With GGA-PBEsol, we obtain for La₈N₄S₃Se₃ [#6] (-0.75% (001) biaxial strain) a hole effective mass mh* harmonically averaged over directions of 1.030 m_e, a strain energy per atom of 0.937 meV/atom and a mean in-plane normal stress in the tension-positive convention of -0.774 GPa.
With LDA, we obtain for K6ZnS4 [P63mc] (remark: doubtful: it includes the strain energy of another functional's geometry) an E_f of -1.20 eV atom⁻¹.
Calculations on NbMo [Pm-3m] with SevenNet-0 (machine-learned potential) (remark: without LO-TO splitting) yield a top zone-centre optical mode of 134 cm⁻¹.
Calculations on MgCdSn₂O₆ [#146] (+4.5% [0001] uniaxial strain, lateral dimensions fixed) with GGA-PBEsol yield an average electron effective mass of 0.21 m_e.
Calculations on LiCrSSe [#160] with GGA-PBE yield a crystal density of 4.086 g/cm³, a nearest-neighbor distance averaged over all atoms of 2.499 Å, a cell length a of 3.608 Å, a c-axis length of 18.38 Å and a ⟨d⟩ from the Li site to its 6 NNs of 2.693 Å.
Calculations on Mg₆Ni₁₆Si₇ [#225] with GGA-PBE yield an E_f of -0.55 eV atom⁻¹.
With spline MEAM (force field), we obtain for hexagonal diamond Si (+2.4% (0001) biaxial strain) a lowest zone-center optical phonon frequency (negative if imaginary) of 163.9 cm⁻¹.
With GFN1-xTB (tight binding), we obtain for InGaAlP3 [Imm2] (-1.5% biaxial strain in the (001) plane) an average volume per atom of 22.8 Å^3/atom.